Computed values

## hexagonal RhCo (space group P-6m2, #187), (11-20) surface plane, d<sub>slab</sub> = 6.5 Å
vdW-DF-cx results
remark: doubtful: it includes the strain energy of another functional's geometry
E<sub>surf</sub>: 3.10 J/m2

## WCo3 (space group Pm-3m), (111) surface, 4.1 Å film
SevenNet-0 (machine-learned potential) results
E<sub>surf</sub>: 2.46 J/m2